| formula | theory | remark | result |
|---|---|---|---|
| lone yttrium atom on a free-standing one-layer 1H-MoTe2 membrane with one missing Te atom in the top face | RPBE on r²SCAN+rVV10 geometries | the same calculation in r2SCAN+rVV10 missed its lab check; the highest hop lies on one face, not in the crossing | energy at the penetration transition state, referenced to the free atom -1.44 eV; energy change from an adatom on the pristine sheet to the transition state for crossing the sheet -0.13 eV |
| one Br atom on free-standing monolayer h-BN with a six-atom hole (one ring) | r²SCAN+rVV10 | not checked against measurements; roughly relaxed, and needn't be a minimum or a saddle | energy of the atom held in the neck of the largest channel, relative to the free atom -2.41 eV |
| one Cr atom on defective free-standing monolayer 1H-MoS2 (a single V_S in the upper face) under 2% biaxial tension | rev-vdW-DF2 on r²SCAN+rVV10 geometries | the same calculation in r2SCAN+rVV10 missed its lab check; the top is a crossing of two electronic states | energy at the penetration transition state, referenced to the free atom -0.11 eV; energy change from an adatom on the pristine sheet to the transition state for crossing the sheet 1.34 eV |